DFT results

* IrCuGa4 (I422, tetragonal): PBEsol electronic density of states near the Fermi level (within about 0.2 eV) 0.430 states/eV per atom, Drude plasma energy ħω_p averaged over directions 5.761 eV, free-carrier plasma energy in the ab plane 6.046 eV, c-axis unscreened plasma energy 5.144 eV, ρ × λ (directional average) 10.62 10⁻¹⁶ Ω m², (ρλ)_ab 9.634 10⁻¹⁶ Ω m²
* TiTa2B4 (Immm): HSE06 electronic density of states near the Fermi level (within about 0.2 eV) 0.146 states/eV per atom
* MoTaN (P4/nmm, tetragonal): mBEEF electronic density of states near the Fermi level (within about 0.2 eV) 0.444 states/eV per atom
* Ca2RhSi (Amm2, orthorhombic): r2SCAN electronic density of states near the Fermi level (within about 0.2 eV) 0.457 states/eV per atom, average Fermi velocity 4.430 10⁵ m/s, Drude plasma energy ħω_p averaged over directions 3.836 eV, ρ × λ (directional average) 19.62 10⁻¹⁶ Ω m²
* Sr2AuZn (R3m, rhombohedral): PBEsol electronic density of states near the Fermi level (within about 0.2 eV) 0.724 states/eV per atom, average Fermi velocity 4.872 10⁵ m/s
* Ti3Mo3IrAl (R3): WC electronic density of states near the Fermi level (within about 0.2 eV) 0.758 states/eV per atom
* W2TaB2 (P4/mbm, tetragonal): r2SCAN electronic density of states near the Fermi level (within about 0.2 eV) 0.446 states/eV per atom
* Pd5PtAg2 (P2/m, monoclinic): r2SCAN electronic density of states near the Fermi level (within about 0.2 eV) 1.326 states/eV per atom